amorphous HfO2 with 6.7 OH groups/nm², surface O atom (bonded to H and 2 Hf, and to Hf of the adsorbate; 1.1 Å below the adsorbate-free surface's top heavy atom) beside the adsorbed product of the step O-Hf(NEtMe)3* + H2O → O-Hf(NEtMe)2(OH)* + HNEtMe (earlier: Hf(NEtMe)4 binds at O-H and loses NEtMe as HNEtMe), at a coverage of 0.84/nm²; PBEsol ΔSCF on r²SCAN+rVV10 geometries (remark: its lab check passed, but had no case like this; one small patch, and a learned potential made the glass; the product may have lower forms); binding energy Eb of the oxygen 1s level with respect to the vacuum level of the surface without adsorbates (calibrated to one measured line): 536.69 eV; O 1s chemical shift referenced to the substrate's own O 1s line: 2.18 eV